| compound | system | functional | remark | result |
|---|---|---|---|---|
| α-cristobalite SiO2(101) with 4.9 F per nm² | etch step (*O)3SiF + HF(g) + HF(g) → (*O)2SiF2 + *OH + HF(g) (HF breaking the Si-O back bond, with a second HF as the proton's relay), 1.63 nm² cell | rev-vdW-DF2//r2SCAN+rVV10 | r2SCAN+rVV10 missed its lab check on barriers | activation barrier (from the adsorbed state) 0.88 eV; transition-state energy (relative to the separated reactants) 0.26 eV; reverse barrier (from the adsorbed products) 0.38 eV |
| clean GaAs(001) beta2(2x4) | reaction H2(g) → H* + H* (dissociative adsorption) at the two atoms of one dimer (bare As and bare As), topmost dimer, cell area 2.55 nm² | r2SCAN+rVV10 | this method missed its lab check on barriers | activation barrier (from the adsorbed state) 2.59 eV; transition-state energy (relative to the separated reactants) 2.50 eV; reverse barrier 1.48 eV; overall barrier (largest rise from any state to a later one) 2.59 eV |